Calculated properties

ordered BCl1.5I1.5 in P-6, under 1 GPa / r2SCAN+D3(BJ) / frequency of the lowest Γ-point optical mode (negative values denote imaginary frequencies) 39.48 1/cm
Ga5Sb3Se3 in Pmm2 / PBEsol / frequency of the lowest Γ-point optical mode (negative values denote imaginary frequencies) 35.68 1/cm